1. calcium- and germanium-codoped wurtzite AlN, with 4.17% and 4.17% of cation sites occupied, respectively, 0 GPa, Al44Ca2Ge2N48 quasirandom supercell, single configuration, one polar domain: LDA (remark: the same calculation in r2SCAN+rVV10 missed its lab check) piezoelectric constant d33 6.4 pm/V, piezoelectric constant d31 -2.7 pm/V, piezoelectric constant d15 -3.6 pm/V, piezoelectric constant d33,f of a clamped film (along c) 4.65 pm/V
2. magnesium- and hafnium-codoped wurtzite AlN, with 25% and 25% of cation sites occupied, respectively, 0 GPa, Al24Mg12Hf12N48 quasirandom supercell, single configuration, one polar domain: r²SCAN (remark: the same calculation in r2SCAN+rVV10 missed its lab check; uncertain, as one strain is very soft) piezoelectric constant d33 42.0 pm/V, piezoelectric constant d31 -14.5 pm/V, piezoelectric constant d15 -2.4 pm/V
3. Gd-doped polar orthorhombic Hf0.5Zr0.5O2 (Pca2₁) with Gd on 6.25% of cation sites and charge-compensating vacancies on 1.56% of O sites, σ = 0, Hf15Zr15Gd2O63 SQS (one configuration), monodomain, direction 1 = longest axis, direction 3 = +P defined from the fluorite structure: PBEsol (remark: not checked against measurements) piezoelectric constant d33 -2.5 pm/V, piezoelectric constant d31 -1.7 pm/V, piezoelectric constant d32 -2.7 pm/V, piezoelectric constant d15 -2.6 pm/V, piezoelectric constant d24 8.6 pm/V, piezoelectric constant d33,f of a clamped film (along c) -3.93 pm/V
4. zinc- and germanium-codoped wurtzite AlN, with 16.7% and 16.7% of cation sites occupied, respectively, 0 GPa, Al32Zn8Ge8N48 quasirandom supercell, single configuration, one polar domain: PBEsol (remark: the same calculation in r2SCAN+rVV10 missed its lab check) piezoelectric constant d33 4.4 pm/V, piezoelectric constant d31 -2.1 pm/V, piezoelectric constant d15 -3.6 pm/V, piezoelectric constant d33,f of a clamped film (along c) 3.26 pm/V
5. polar o-ZrO2 co-doped with cation-site La (12.5%) and anion-site F (6.25%), σ = 0, Zr28La4O60F4 SQS (one configuration), monodomain, direction 1 = longest axis, direction 3 = +P defined from the fluorite structure: r2SCAN+rVV10 (remark: not checked against measurements) piezoelectric constant d33 -2.1 pm/V, piezoelectric constant d31 -3.4 pm/V, piezoelectric constant d32 -2.0 pm/V, piezoelectric constant d15 -2.9 pm/V, piezoelectric constant d24 8.1 pm/V, piezoelectric constant d33,f of a clamped film (along c) -3.96 pm/V
6. wurtzite GaN with Be on 4.17% of the cation sites and Ti on 4.17% of the cation sites, stress-free, one quasi-random Ga44Be2Ti2N48 cell, single domain: PBEsol (remark: the same calculation in r2SCAN+rVV10 missed its lab check) piezoelectric constant d33 2.7 pm/V, piezoelectric constant d31 -1.4 pm/V, piezoelectric constant d15 -2.8 pm/V, piezoelectric constant d33,f of a clamped film (along c) 2.01 pm/V
7. Pca2_1 Hf0.5Zr0.5O2:(Y,Sc) with 3.12% Y and 3.12% Sc on the cation sublattice and 1.56% charge-compensating V_O on the O sublattice, σ = 0, Hf15Zr15YScO63 SQS (one configuration), monodomain, direction 1 = longest axis, direction 3 = +P defined from the fluorite structure: HSE06 (remark: not checked against measurements) piezoelectric constant d33 -1.4 pm/V, piezoelectric constant d31 -3.5 pm/V, piezoelectric constant d32 -1.8 pm/V, piezoelectric constant d15 -3.3 pm/V, piezoelectric constant d24 6.7 pm/V, piezoelectric constant d33,f of a clamped film (along c) -2.92 pm/V
8. wurtzite Al0.67Sc0.33N doped with Zn on 6.25% of cation sites and charge-compensated by vacancies on 2.08% of the N sites, 0 GPa, Al29Sc16Zn3N47 quasirandom supercell, single configuration, one polar domain: r2SCAN+rVV10 (remark: this method missed its lab check) piezoelectric constant d33 23.6 pm/V, piezoelectric constant d31 -8.5 pm/V, piezoelectric constant d15 -2.9 pm/V, piezoelectric constant d33,f of a clamped film (along c) 12.79 pm/V
9. w-GaN:Lu with Lu at 4.17% of cation sites, 0 GPa, Ga46Lu2N48 quasirandom supercell, single configuration, one polar domain: r2SCAN+rVV10 (remark: this method missed its lab check) piezoelectric constant d33 3.3 pm/V, piezoelectric constant d31 -1.6 pm/V, piezoelectric constant d15 -3.4 pm/V, piezoelectric constant d33,f of a clamped film (along c) 2.34 pm/V
10. zinc- and tin-codoped wurtzite AlN, with 4.17% and 4.17% of cation sites occupied, respectively, 0 GPa, Al44Zn2Sn2N48 quasirandom supercell, single configuration, one polar domain: PBEsol (remark: the same calculation in r2SCAN+rVV10 missed its lab check) piezoelectric constant d33 6.1 pm/V, piezoelectric constant d31 -2.6 pm/V, piezoelectric constant d15 -3.5 pm/V, piezoelectric constant d33,f of a clamped film (along c) 4.50 pm/V
11. polar orthorhombic (Pca21) HfO2 with Y on 12.5% of the cation sites and Ta on 12.5% of the cation sites, stress-free, one quasi-random Hf24Y4Ta4O64 cell, single domain, axis 1 the long one and 3 along the polarization as counted from fluorite: HSE06 (remark: not checked against measurements) piezoelectric constant d33 -2.0 pm/V, piezoelectric constant d31 -6.0 pm/V, piezoelectric constant d32 -1.4 pm/V, piezoelectric constant d15 -4.6 pm/V, piezoelectric constant d24 6.4 pm/V, piezoelectric constant d33,f of a clamped film (along c) -3.79 pm/V
12. w-Al0.67Sc0.33N:Ga with Ga at 8.33% of cation sites, 0 GPa, Al28Sc16Ga4N48 quasirandom supercell, single configuration, one polar domain: r2SCAN+rVV10 (remark: this method missed its lab check) piezoelectric constant d33 21.4 pm/V, piezoelectric constant d31 -7.8 pm/V, piezoelectric constant d15 -2.5 pm/V, piezoelectric constant d33,f of a clamped film (along c) 11.63 pm/V
13. Pca2_1 Hf0.5Zr0.5O2:(Al,Si) with 6.25% Al and 3.12% Si on the cation sublattice and 1.56% charge-compensating V_O on the O sublattice, σ = 0, Zr15Hf14Al2SiO63 SQS (one configuration), monodomain, direction 1 = longest axis, direction 3 = +P defined from the fluorite structure: r²SCAN (remark: not checked against measurements; the polar phase is strongly distorted; uncertain, as one strain is very soft) piezoelectric constant d33 -2.3 pm/V, piezoelectric constant d31 -6.0 pm/V, piezoelectric constant d32 -1.4 pm/V, piezoelectric constant d15 -12.7 pm/V, piezoelectric constant d24 11.0 pm/V
14. Lu-doped polar orthorhombic HfO2 (Pca2₁) with Lu on 12.5% of cation sites and charge-compensating vacancies on 3.12% of O sites, σ = 0, Hf28Lu4O62 SQS (one configuration), monodomain, direction 1 = longest axis, direction 3 = +P defined from the fluorite structure: LDA (remark: not checked against measurements) piezoelectric constant d33 -1.6 pm/V, piezoelectric constant d31 3.6 pm/V, piezoelectric constant d32 -3.3 pm/V, piezoelectric constant d15 5.4 pm/V, piezoelectric constant d24 10.8 pm/V, piezoelectric constant d33,f of a clamped film (along c) -1.63 pm/V
15. w-ZnO:Cd with Cd at 33.3% of cation sites, 0 GPa, Zn32Cd16O48 quasirandom supercell, single configuration, one polar domain: r²SCAN (remark: the same calculation in r2SCAN+rVV10 missed its lab check) piezoelectric constant d33 19.2 pm/V, piezoelectric constant d31 -9.1 pm/V, piezoelectric constant d15 -17.8 pm/V, piezoelectric constant d33,f of a clamped film (along c) 8.09 pm/V
16. Sc-doped polar orthorhombic ZrO2 (Pca2₁) with Sc on 6.25% of cation sites and charge-compensating vacancies on 1.56% of O sites, σ = 0, Zr30Sc2O63 SQS (one configuration), monodomain, direction 1 = longest axis, direction 3 = +P defined from the fluorite structure: r2SCAN+rVV10 (remark: not checked against measurements) piezoelectric constant d33 -2.2 pm/V, piezoelectric constant d31 -1.8 pm/V, piezoelectric constant d32 -3.1 pm/V, piezoelectric constant d15 -2.5 pm/V, piezoelectric constant d24 8.9 pm/V, piezoelectric constant d33,f of a clamped film (along c) -3.77 pm/V
17. polar orthorhombic (Pca21) Hf0.5Zr0.5O2 with Gd on 6.25% of the cation sites, Ga on 6.25% of the cation sites and compensating vacancies on 3.12% of the O sites, stress-free, one quasi-random Hf14Zr14Gd2Ga2O62 cell, single domain, axis 1 the long one and 3 along the polarization as counted from fluorite: LDA (remark: not checked against measurements) piezoelectric constant d33 -3.9 pm/V, piezoelectric constant d31 2.2 pm/V, piezoelectric constant d32 -2.5 pm/V, piezoelectric constant d15 1.0 pm/V, piezoelectric constant d24 11.2 pm/V, piezoelectric constant d33,f of a clamped film (along c) -3.96 pm/V
18. beryllium- and zirconium-codoped wurtzite AlN, with 12.5% and 12.5% of cation sites occupied, respectively, 0 GPa, Al36Be6Zr6N48 quasirandom supercell, single configuration, one polar domain: HSE06 (remark: the same calculation in r2SCAN+rVV10 missed its lab check; linear only in small strains; functionals disagree widely) piezoelectric constant d33 9.1 pm/V, piezoelectric constant d33,f of a clamped film (along c) 5.64 pm/V
19. w-AlN:Lu with Lu at 41.7% of cation sites, 0 GPa, Al28Lu20N48 quasirandom supercell, single configuration, one polar domain: r²SCAN (remark: the same calculation in r2SCAN+rVV10 missed its lab check) piezoelectric constant d33 22.6 pm/V, piezoelectric constant d31 -9.1 pm/V, piezoelectric constant d15 -3.2 pm/V, piezoelectric constant d33,f of a clamped film (along c) 11.08 pm/V
20. sodium- and gallium-codoped wurtzite ZnO, with 8.33% and 8.33% of cation sites occupied, respectively, 0 GPa, Zn40Na4Ga4O48 quasirandom supercell, single configuration, one polar domain: LDA (remark: the same calculation in r2SCAN+rVV10 missed its lab check) piezoelectric constant d33 14.3 pm/V, piezoelectric constant d31 -6.6 pm/V, piezoelectric constant d15 -13.7 pm/V, piezoelectric constant d33,f of a clamped film (along c) 6.98 pm/V
21. Pca2_1 ZrO2:(La,Ti) with 12.5% La and 6.25% Ti on the cation sublattice and 3.12% charge-compensating V_O on the O sublattice, σ = 0, Zr26La4Ti2O62 SQS (one configuration), monodomain, direction 1 = longest axis, direction 3 = +P defined from the fluorite structure: HSE06 (remark: not checked against measurements; the polar phase is strongly distorted; functionals disagree widely) piezoelectric constant d33 6.4 pm/V, piezoelectric constant d33,f of a clamped film (along c) 4.75 pm/V
22. wurtzite AlN with Mg on 12.5% of the cation sites and Sn on 12.5% of the cation sites, stress-free, one quasi-random Al36Mg6Sn6N48 cell, single domain: r²SCAN (remark: the same calculation in r2SCAN+rVV10 missed its lab check) piezoelectric constant d33 6.7 pm/V, piezoelectric constant d31 -2.7 pm/V, piezoelectric constant d15 -3.3 pm/V, piezoelectric constant d33,f of a clamped film (along c) 4.96 pm/V
23. Be-doped polar orthorhombic HfO2 (Pca2₁) with Be on 6.25% of cation sites and charge-compensating vacancies on 3.12% of O sites, σ = 0, Hf30Be2O62 SQS (one configuration), monodomain, direction 1 = longest axis, direction 3 = +P defined from the fluorite structure: LDA (remark: not checked against measurements) piezoelectric constant d33 -2.0 pm/V, piezoelectric constant d31 -1.3 pm/V, piezoelectric constant d32 -1.7 pm/V, piezoelectric constant d15 0.8 pm/V, piezoelectric constant d24 10.3 pm/V, piezoelectric constant d33,f of a clamped film (along c) -3.05 pm/V
24. Sb-doped polar orthorhombic ZrO2 (Pca2₁) with Sb on 6.25% of cation sites and charge-compensating vacancies on 1.56% of O sites, σ = 0, Zr30Sb2O63 SQS (one configuration), monodomain, direction 1 = longest axis, direction 3 = +P defined from the fluorite structure: LDA (remark: not checked against measurements) piezoelectric constant d33 -3.1 pm/V, piezoelectric constant d31 -0.9 pm/V, piezoelectric constant d32 -3.1 pm/V, piezoelectric constant d15 -2.4 pm/V, piezoelectric constant d24 8.9 pm/V, piezoelectric constant d33,f of a clamped film (along c) -4.49 pm/V